Calculated properties

r²SCAN+rVV10 gives AlSiO3 (P-31m, no. 162) a lattice thermal conductivity in its best direction at 300 K by the Boltzmann equation in r2SCAN of 72.29 W/(m K).
DFT (r2SCAN) gives NbCu3Te2Se2 (Cmm2, no. 35) a lattice thermal conductivity in its best direction at 300 K by the Boltzmann equation in r2SCAN of 4.97 W/(m K).
DFT (r2SCAN) gives La3Al5O12 (Ia-3d) a lattice thermal conductivity in its best direction at 300 K by the Boltzmann equation in r2SCAN of 7.52 W/(m K).
DFT (r2SCAN) predicts that Mg2Si5N8 (Cc, no. 9) (temperature: 300, grain: 1) has a lattice thermal conductivity in its best direction at 300 K by the Boltzmann equation in r2SCAN of 11.64 W/(m K), a mean lattice thermal conductivity with one isotope of each element at 300 K by the Boltzmann equation in r2SCAN of 9.06 W/(m K), a share of the heat-carrying phonons' scattering that is by four-phonon collisions at 300 K by the Boltzmann equation in r2SCAN of 10.0 %, a free path beyond which half of the heat is carried at 300 K by the Boltzmann equation in r2SCAN of 178.6 nm, a lattice thermal conductivity along a at 300 K by the Boltzmann equation in r2SCAN of 9.62 W/(m K) and a lattice thermal conductivity along b at 300 K by the Boltzmann equation in r2SCAN of 6.60 W/(m K).
r²SCAN+rVV10 gives Cu3TaTe4 (P-43m) a lattice thermal conductivity in its best direction at 300 K by the Boltzmann equation in r2SCAN of 5.00 W/(m K).
DFT (r2SCAN) predicts that ZnMg8N6 (P63/mcm, no. 193) has a lattice thermal conductivity in its best direction at 300 K by the Boltzmann equation in r2SCAN of 8.66 W/(m K).
DFT (r2SCAN) predicts that LaAgOTe (P4/nmm) has a lattice thermal conductivity in its best direction at 300 K by the Boltzmann equation in r2SCAN of 1.72 W/(m K).
DFT (r2SCAN) predicts that Al2CuAgS4 (I-42m, no. 121) has a lattice thermal conductivity in its best direction at 300 K by the Boltzmann equation in r2SCAN of 4.16 W/(m K).
DFT (r2SCAN) gives AlInCu2Te4 (I-4, no. 82) a lattice thermal conductivity in its best direction at 300 K by the Boltzmann equation in r2SCAN of 7.61 W/(m K).
DFT (r2SCAN) gives Al2Ba3N4 (Pnna, no. 52) a lattice thermal conductivity in its best direction at 300 K by the Boltzmann equation in r2SCAN of 5.53 W/(m K).
DFT (r2SCAN) gives LuLaS3 (Pnma, no. 62) a lattice thermal conductivity in its best direction at 300 K by the Boltzmann equation in r2SCAN of 2.38 W/(m K).
DFT (r2SCAN) gives Y2TeS2 (Immm, no. 71) a lattice thermal conductivity in its best direction at 300 K by the Boltzmann equation in r2SCAN of 6.10 W/(m K).
DFT (r2SCAN) predicts that AlSiCN (Pmc21, no. 26) (temperature: 300, grain: 20) has a lattice thermal conductivity in its best direction at 300 K by the Boltzmann equation in r2SCAN of 246.45 W/(m K), a mean lattice thermal conductivity with one isotope of each element at 300 K by the Boltzmann equation in r2SCAN of 219.58 W/(m K), a share of the heat-carrying phonons' scattering that is by four-phonon collisions at 300 K by the Boltzmann equation in r2SCAN of 1.6 %, a free path beyond which half of the heat is carried at 300 K by the Boltzmann equation in r2SCAN of 351.9 nm, a lattice thermal conductivity along a at 300 K by the Boltzmann equation in r2SCAN of 246.45 W/(m K) and a lattice thermal conductivity along b at 300 K by the Boltzmann equation in r2SCAN of 199.11 W/(m K).
r²SCAN+rVV10 predicts that Cd2SnGeP4 (I-4) (temperature: 300, grain: 1) has a lattice thermal conductivity in its best direction at 300 K by the Boltzmann equation in r2SCAN of 13.79 W/(m K), a mean lattice thermal conductivity with one isotope of each element at 300 K by the Boltzmann equation in r2SCAN of 13.95 W/(m K), a share of the heat-carrying phonons' scattering that is by four-phonon collisions at 300 K by the Boltzmann equation in r2SCAN of 15.9 %, a free path beyond which half of the heat is carried at 300 K by the Boltzmann equation in r2SCAN of 313.6 nm, a lattice thermal conductivity along a at 300 K by the Boltzmann equation in r2SCAN of 13.79 W/(m K) and a lattice thermal conductivity along b at 300 K by the Boltzmann equation in r2SCAN of 13.79 W/(m K).
DFT (r2SCAN) gives AlCa3Sb3 (Pnma, no. 62) a lattice thermal conductivity in its best direction at 300 K by the Boltzmann equation in r2SCAN of 2.54 W/(m K).
DFT (r2SCAN) predicts that TiCu2Cs2Se4 (P42/mcm, no. 132) has a lattice thermal conductivity in its best direction at 300 K by the Boltzmann equation in r2SCAN of 1.62 W/(m K).
DFT (r2SCAN) predicts that Be4Te3Se (I-42m, no. 121) (temperature: 300) has a lattice thermal conductivity in its best direction at 300 K by the Boltzmann equation in r2SCAN of 40.05 W/(m K), a mean lattice thermal conductivity with one isotope of each element at 300 K by the Boltzmann equation in r2SCAN of 57.75 W/(m K), a share of the heat-carrying phonons' scattering that is by four-phonon collisions at 300 K by the Boltzmann equation in r2SCAN of 6.1 %, a free path beyond which half of the heat is carried at 300 K by the Boltzmann equation in r2SCAN of 156.9 nm, a lattice thermal conductivity along a at 300 K by the Boltzmann equation in r2SCAN of 40.05 W/(m K) and a lattice thermal conductivity along b at 300 K by the Boltzmann equation in r2SCAN of 40.05 W/(m K).
DFT (r2SCAN) gives β-FeSi2 a lattice thermal conductivity in its best direction at 300 K by the Boltzmann equation in r2SCAN of 27.23 W/(m K).
DFT (r2SCAN) predicts that fergusonite NbLuO4 (C2/c, no. 15) has a lattice thermal conductivity in its best direction at 300 K by the Boltzmann equation in r2SCAN of 5.52 W/(m K).
DFT (r2SCAN) predicts that Ni3Nb2Se8 (Pbam, no. 55) has a lattice thermal conductivity in its best direction at 300 K by the Boltzmann equation in r2SCAN of 18.41 W/(m K).
DFT (r2SCAN) gives Ti2PbO6 (Pbcn, no. 60) (temperature: 300, grain: 20) a lattice thermal conductivity in its best direction at 300 K by the Boltzmann equation in r2SCAN of 4.53 W/(m K), a mean lattice thermal conductivity with one isotope of each element at 300 K by the Boltzmann equation in r2SCAN of 3.99 W/(m K), a share of the heat-carrying phonons' scattering that is by four-phonon collisions at 300 K by the Boltzmann equation in r2SCAN of 5.9 %, a free path beyond which half of the heat is carried at 300 K by the Boltzmann equation in r2SCAN of 37.2 nm, a lattice thermal conductivity along a at 300 K by the Boltzmann equation in r2SCAN of 4.24 W/(m K) and a lattice thermal conductivity along b at 300 K by the Boltzmann equation in r2SCAN of 3.08 W/(m K).
DFT (r2SCAN) gives β-SnB4O7 a lattice thermal conductivity in its best direction at 300 K by the Boltzmann equation in r2SCAN of 8.16 W/(m K).
r²SCAN+rVV10 gives ZnTe (F-43m) a lattice thermal conductivity in its best direction at 300 K by the Boltzmann equation in r2SCAN of 20.51 W/(m K).
r²SCAN+rVV10 predicts that EuPb2I6 (P-31m, no. 162) (temperature: 300) (remark: without scattering by spins) has a lattice thermal conductivity in its best direction at 300 K by the Boltzmann equation in r2SCAN of 0.84 W/(m K), a mean lattice thermal conductivity with one isotope of each element at 300 K by the Boltzmann equation in r2SCAN of 0.68 W/(m K), a lattice thermal conductivity along a at 300 K by the Boltzmann equation in r2SCAN of 0.84 W/(m K), a lattice thermal conductivity along b at 300 K by the Boltzmann equation in r2SCAN of 0.84 W/(m K) and a lattice thermal conductivity along c at 300 K by the Boltzmann equation in r2SCAN of 0.36 W/(m K).
r²SCAN+rVV10 predicts that CdMg2SeS2 (Cmc21, no. 36) has a lattice thermal conductivity in its best direction at 300 K by the Boltzmann equation in r2SCAN of 7.46 W/(m K).
DFT (r2SCAN) gives baddeleyite-type NbON (P21/c, no. 14) a lattice thermal conductivity in its best direction at 300 K by the Boltzmann equation in r2SCAN of 20.46 W/(m K).
r²SCAN+rVV10 gives RuBiTe (P21/c, no. 14) a lattice thermal conductivity in its best direction at 300 K by the Boltzmann equation in r2SCAN of 12.58 W/(m K).
r²SCAN+rVV10 predicts that ErTeI (Pmmn) has a lattice thermal conductivity in its best direction at 300 K by the Boltzmann equation in r2SCAN of 4.40 W/(m K).
r²SCAN+rVV10 predicts that Ca2P2Se6 (P21/c, no. 14) has a lattice thermal conductivity in its best direction at 300 K by the Boltzmann equation in r2SCAN of 1.24 W/(m K).
r²SCAN+rVV10 gives HgCuAgSiS4 (I-4, no. 82) (temperature: 300) a lattice thermal conductivity in its best direction at 300 K by the Boltzmann equation in r2SCAN of 0.57 W/(m K), a mean lattice thermal conductivity with one isotope of each element at 300 K by the Boltzmann equation in r2SCAN of 0.53 W/(m K), a share of the heat-carrying phonons' scattering that is by four-phonon collisions at 300 K by the Boltzmann equation in r2SCAN of 33.7 %, a free path beyond which half of the heat is carried at 300 K by the Boltzmann equation in r2SCAN of 4.3 nm, a lattice thermal conductivity along a at 300 K by the Boltzmann equation in r2SCAN of 0.57 W/(m K) and a lattice thermal conductivity along b at 300 K by the Boltzmann equation in r2SCAN of 0.57 W/(m K).
DFT (r2SCAN) predicts that zinc blende CdTe (F-43m, no. 216) (temperature: 300) has a lattice thermal conductivity in its best direction at 300 K by the Boltzmann equation in r2SCAN of 6.18 W/(m K), a mean lattice thermal conductivity with one isotope of each element at 300 K by the Boltzmann equation in r2SCAN of 6.31 W/(m K), a share of the heat-carrying phonons' scattering that is by four-phonon collisions at 300 K by the Boltzmann equation in r2SCAN of 29.3 %, a free path beyond which half of the heat is carried at 300 K by the Boltzmann equation in r2SCAN of 186.6 nm, a lattice thermal conductivity along a at 300 K by the Boltzmann equation in r2SCAN of 6.18 W/(m K) and a lattice thermal conductivity along b at 300 K by the Boltzmann equation in r2SCAN of 6.18 W/(m K). In experiments on it, the thermal conductivity is 0.06 W/(cm K) (300 K).
r²SCAN+rVV10 predicts that W2TiO8 (C2/m, no. 12) has a lattice thermal conductivity in its best direction at 300 K by the Boltzmann equation in r2SCAN of 5.17 W/(m K).